DFT results

According to HSE06 hybrid DFT, the point defect S(O) in Ir1 O1 Sc3 [Cmcm] (substitution level 1/6) has a density of states within about 0.4 eV of the Fermi level of 0.512 states/eV per atom. At the mBJ level, Cu3 Na1 S2 Se1 Te1 Zr1 [Cm] shows a hole mass (harmonic mean over directions) of 0.917 m_e. According to optPBE-vdW, the point defect Au(Ir) in Al1 Ca2 Ga1 Ir2 [C2/c] (substitution level 1/8) (remark: doubtful: it includes the strain energy of another functional's geometry) has a substitution energy of -0.07 eV. According to HISS, the neutral point defect Vac(S) (site 2 of 3) in Cd2 S3 Se3 Zn4 [Pm] (24-atom simulation cell) has a computed widest gap near the Fermi level of 2.217 eV and a computed gap between filled and empty levels of 2.217 eV. At the HSE06+D3(BJ) level, the point defect Sc(Nb) in 2H-NbS2 (with 12.5% scandium) (remark: doubtful: the cells may differ in a second way, such as a distortion that only some of them made, so their differences needn't come from the stated change) shows a density of states within about 0.4 eV of the Fermi level of 0.329 states/eV per atom. At the rVV10 level, a neutral Ti vacancy (site 3 of 3) in Ti3S5Te [P3m1] (36-atom cell, from the pure elements) shows a defect formation energy of 3.60 eV. At the BEEF-vdW level, Al1 Ca1 Ga1 Ir1 [R3m] (remark: doubtful: it includes the strain energy of another functional's geometry) shows an energy of formation of -0.57 eV/atom. At the HSE06@PBE level, a nanosheet of Bi1 Sb3 Se1 Te5 [Cm] (1 ML) (remark: doubtful) shows an ionization energy of 5.16 eV. According to r²SCAN+D3(BJ), the point defect Se(I) in a sheet of Ca1 I1 Te1 Tl1 (substitution level 1/9) (remark: doubtful) has an electron affinity of 5.78 eV. According to r²SCAN+D3(BJ)-ATM, the (001) surface of Al2V2O7 [C2/c] (4.8 Å film) has an electron affinity of 4.58 eV. According to rev-vdW-DF2, the point defect Zr(Al) in purple plague (AuAl2) (substitution level 1/32) (remark: doubtful) has a density of states within about 0.4 eV of the Fermi level of 0.333 states/eV per atom. According to r2SCAN meta-GGA, Co2 Cu5 [R-3m] has a volume of 11.2 Å³/atom. According to HISS, the (001) surface of CaGeO3 perovskite [Pnma] (7.9 Å film) has an electron affinity of 3.85 eV. According to r2SCAN meta-GGA, the (11-20) surface of Co4PdNi [P3m1] (5.1 Å film) (remark: doubtful) has a spin polarisation near the Fermi level of -62.65 %. According to r2SCAN meta-GGA, a (001)-oriented pyrite-type GeN2 surface [Pa-3] (7.0 Å thin film) has a surface energy of 1.91 J/m2. At the PET-MAD-S 1.6 (machine-learned potential) level, a (110)-oriented B2 Hf2 In1 surface [Cmmm] (6.1 Å thin film) shows a surface energy of 2.28 J/m2. According to r²SCAN+SOC, rhombohedral NdOF has a net moment of 1.00 μB/atom. According to rVV10, Mo1 Nb2 Te16 V4 W1 [Amm2] has a net moment of 0.15 μB/atom. At the r2SCAN meta-GGA level, a (100)-oriented B19 TiAu surface (9.2 Å thin film) shows a mean distance to the nearest neighbour of 2.769 Å, a distance between the film's outermost nuclei of 6.986 Å and a shortest distance between two atoms of 2.766 Å. According to r2SCAN meta-GGA, Al2 Co1 Mn1 [Fm-3m] has a lattice constant a of 5.891 Å. According to HSE06 hybrid DFT, the neutral point defect O(i) in Ac2 Mn1 O2 Se2 [P-1] (28-atom simulation cell) has a largest shift of a host atom of 0.381 Å. According to r2SCAN meta-GGA, a (001)-oriented β-PbO2 surface (5.1 Å thin film) has a mean distance to the nearest neighbour of 2.044 Å, a distance between the film's outermost nuclei of 3.618 Å and a shortest distance between two atoms of 2.025 Å. At the r²SCAN+D3(BJ) level, Ga7AlTe3Se5 [P3m1] shows an energy of formation of -0.57 eV/atom. According to r²SCAN+rVV10, a nanosheet of Cd1 Cl2 S1 Sn1 [Cmcm] (1 ML) has a cleavage energy of 0.39 J/m2.